DFT results

| crystal | symmetry | method | heat of formation [eV per atom] |
|---|---|---|---|
| Y16W7ReO48 | P1 | r2SCAN | -3.26 |
| Ga2Co2Ge | P-3m1, No. 164 | r2SCAN+rVV10 | -0.17 |
| Ag23TlS8F8 | P1, No. 1 | r2SCAN | -0.58 |
| BiSbO4 | Pnna, No. 52 | r2SCAN | -1.51 |